a Si dangling bond (backed by three O) with added OH near the interface of SiO2 on Si(001), 3.1 Å into the amorphous SiO2 from interface 1 by HSE (remark: one site in one model; shallow levels aren't counted; a lower structure may be missing) -> stable charge state throughout the Si band gap 0.00 e